DFT results

Formula & Symmetry & Method & Bulk modulus B [GPa] \\
\hline
Ni$_2$MoO$_6$ & P$\bar{3}$1m & r2SCAN+U & 216 \\
Ra2InNbO6 & Fm-3m & DFT (r2SCAN) & 151 \\
Al$_2$Cr$_3$O$_{12}$ & P2$_1$/c & DFT (r2SCAN) & 36 \\
KLiAl$_2$Si$_2$ & P4/nmm & DFT (r2SCAN) & 30 \\
La$_3$Ni$_2$RuAl$_3$ & P$\bar{6}$2m & DFT (r2SCAN) & 77 \\
NaLiBi2Se4 & P2/m & r2SCAN+rVV10 & 41 \\
Ba$_2$Os$_2$Cu$_4$P$_5$ & I4/mmm & DFT (PBEsol) & 93 \\
RbZrAsSe & R3m & DFT (r2SCAN) & 47 \\